First-principles data

NbCuSi (P4/nmm), species: O2 | r2SCAN meta-GGA | energy given off on taking up O2 8.25 eV per molecule | mass that the first step takes up as O2 3.5 %
HfW2O8 (P-31c), (0001)-oriented surface | r2SCAN+rVV10 | surface energy 0.30 J/m2